DFT results

When PbZn7S7Se (P3m1, No. 156) is calculated with DFT-r2SCAN, the hole effective mass mh* harmonically averaged over directions is 0.574 m0 and the median optical transition energy E_med is 6.089 eV.
When Nb2VReS8 (Imm2) is calculated with r2SCAN+D3(BJ), the volume per atom is 18.3 Å3/atom.
When HgZn2Te3 (Cm, No. 8) (Imm2-ordered) is calculated with sX-LDA (remark: doubtful: it includes the strain energy of another functional's geometry), the relative energy E_rel (reference: Cc ordering) is 0.793 meV/atom.
We ran DFT-r2SCAN on AlBiO3 (C2/m, No. 12) and found that its volume per atom is 12.1 Å3/atom.
We ran mBEEF on TiTaFeCo (F-43m) (-2% biaxial strain in the (001) plane) and found that its volume per atom is 13.3 Å3/atom.
When Ta7W5 (Cmmm, No. 65) is calculated with PET-OMat-S (machine-learned potential), the incompressibility is 222 GPa.
When Cd2WVN4 (P-6m2) (on the lattice of Cd2WMoN4) is calculated with DFT-r2SCAN, the electronic density of states near the Fermi level (within about 0.2 eV) is 0.267 states/eV per atom, the electron spin polarization in an energy window around EF is -26.64 % and the highest spin magnetic moment among all atomic sites is 1.029 Bohr magnetons.
When SrCu3Ge4O12 (Im-3, No. 204) is calculated with DFT-r2SCAN, the volume per atom is 9.6 Å3/atom.
When RhCu5 (R32) is calculated with PET-OMat-S (machine-learned potential) (remark: without LO-TO splitting), the maximum zone-center phonon frequency (no LO-TO splitting) is 247 cm-1.
We ran PET-OMat-S+D3(BJ) (machine-learned potential) on HfS2Br2 (C2/m, No. 12) and found that its volume per atom is 25.3 Å3/atom.
We ran DFT-r2SCAN on SnIn2Se2Te2 (I-4m2, No. 119) and found that its volume per atom is 29.3 Å3/atom.
When Cs2KVBr6 (Fm-3m, No. 225) (in the Cs2KVCl6 lattice) is calculated with MS2, the electron spin polarization in an energy window around EF is 100 % and the highest spin magnetic moment among all atomic sites is 1.886 Bohr magnetons.
We ran GFN1-xTB (tight binding) on PbGe8C (R3m, No. 160) and found that its theoretical bandgap is 0.00 eV.
When L12 Pt3Al (+1.6% equibiaxial strain in (110)) is calculated with vdW-DF3-opt2, the electronic density of states near the Fermi level (within about 0.2 eV) is 0.704 states/eV per atom, the average band velocity magnitude at EF is 3.827 10⁵ m/s, the strain energy Es is 8.963 meV/atom and the mean biaxial stress (tension positive) is 6.067 GPa.
We ran SevenNet-l3i5 (machine-learned potential) on Ca2LaGaCu2Se6 (Pm, No. 6) and found that its volume per atom is 24.5 Å3/atom.
When Mg2Sc2Nb (I4/mmm, No. 139) is calculated with OFR2, the electronic density of states near the Fermi level (within about 0.2 eV) is 0.947 states/eV per atom.
When Zn4InPbSi2As8 (Amm2, No. 38) is calculated with DFT-PBEsol, the electronic density of states near the Fermi level (within about 0.4 eV) is 0.304 states/eV per atom.
We ran DFT-PBEsol on Nb2Co2SiGe (P-4m2, No. 115) and found that its theoretical minimum direct energy gap is 1.222 eV.
When FeGa (Pm-3m) (on the lattice of AgGa) is calculated with GAM, the theoretical bandgap is 0.00 eV.
We ran GW (G₀W₀@r2SCAN) on a sheet of Ga2Si2P3Br3 and found that its theoretical bandgap is 3.68 eV.
When Lu2AsTe (P63/mmc) (on the lattice of Sc2AsTe) is calculated with DFT-r2SCAN, the electronic density of states near the Fermi level (within about 0.2 eV) is 0.376 states/eV per atom, the Voigt–Reuss–Hill shear modulus is 64.48 GPa, the aggregate Young's modulus Y (VRH) is 162.7 GPa, the stiffness matrix element C11 is 173.8 GPa, the stiffness matrix element C12 is 72.43 GPa and the stiffness matrix element C13 is 87.59 GPa.
When TiCrNi6 (Pmm2, No. 25) is calculated with DFT-HSE06, the total magnetic moment per atom is 0.15 μB/atom.
We ran HSEsol+SOC on Hf3C2 (P-3m1) and found that its theoretical bandgap is 0.00 eV.
When Li2ZnBr2I2 (P1, No. 1) (uniaxial strain ε = -1% along [010]) is calculated with DFT-PBEsol, the theoretical minimum direct energy gap is 3.371 eV.